Simulation summary

- Ti2ZnB2 in #65, temperature: 300: self-consistent phonons (a learned potential corrected by PBEsol, on DFT's structure as the potential relaxed it when warm) lowest static phonon frequency in the supercell at 300 K from SCPH with a PBEsol-corrected machine-learning potential 91 cm^-1, static frequency of the softest cell-doubling phonon at 300 K (SCPH, PBEsol-corrected potential) 127 cm^-1, lowest static ω_opt(Γ) (SCPH, 300 K, PBEsol-corrected potential) 196 cm^-1, σ^A (300 K, with ZPM, SCPH, PBEsol-corrected MLIP) 0.16, volume per atom at 300 K (SCPH, PBEsol-corrected ML potential) 11.03 Å^3/atom, F_vib(300 K) from SCPH with a PBEsol-corrected MLIP 50.7 meV atom⁻¹
- KCaF3 fluoroperovskite in #221, temperature: 300: self-consistent phonons (a learned potential corrected by PBEsol, on DFT's structure as the potential relaxed it when warm) lowest static phonon frequency in the supercell at 300 K from SCPH with a PBEsol-corrected machine-learning potential -41 cm^-1, static frequency of the softest cell-doubling phonon at 300 K (SCPH, PBEsol-corrected potential) -41 cm^-1, lowest static ω_opt(Γ) (SCPH, 300 K, PBEsol-corrected potential) 73 cm^-1, static frequency of the lowest zone-centre optic mode, provided it is polar, at 300 K from SCPH using a potential corrected to PBEsol 73 cm^-1, degree of anharmonicity σ at 300 K from SCPH, as relaxed with a machine-learning potential corrected to PBEsol 0.53, volume per atom at 300 K (SCPH, PBEsol-corrected ML potential) 17.22 Å^3/atom
- CaAgCl3 in R-3c, temperature: 300: self-consistent phonons (a learned potential corrected by PBEsol, on DFT's structure as the potential relaxed it when warm) lowest static phonon frequency in the supercell at 300 K from SCPH with a PBEsol-corrected machine-learning potential -3 cm^-1, static frequency of the softest cell-doubling phonon at 300 K (SCPH, PBEsol-corrected potential) -3 cm^-1, lowest static ω_opt(Γ) (SCPH, 300 K, PBEsol-corrected potential) 4 cm^-1, degree of anharmonicity σ at 300 K from SCPH, as relaxed with a machine-learning potential corrected to PBEsol 0.48, volume per atom at 300 K (SCPH, PBEsol-corrected ML potential) 25.75 Å^3/atom, F_vib(300 K) from SCPH with a PBEsol-corrected MLIP -57.1 meV atom⁻¹